Cl_i in low-density a-InGaZnO4 (ρ = 5.24 g/cm³) (electron chemical potential at the CBM, ½Cl2 as the reservoir) was studied in DFT (r2SCAN) (remark: a learned potential made the glass; not checked against measurements), where its SD of E_form over sites (charge state -1) equals 0.27 eV.